First-principles data

r2SCAN+rVV10 run on α-cristobalite SiO2(101) with a single-silanol density of 4.9 nm⁻², band of the Si-O stretch of O bonded to Hf and Si (one mode per cell) at the reacting site after the step O-H* + HfCp2Me2 → O-Hf(C5H5)2Me* + CH4, lateral cell size 1.6 nm² (remark: such values missed their lab check in r2SCAN+rVV10; the product may have lower forms) finished: vibrational frequency in the harmonic approximation = 1045 cm-1, harmonic wavenumber after deuteration (H → D) = 1041 cm-1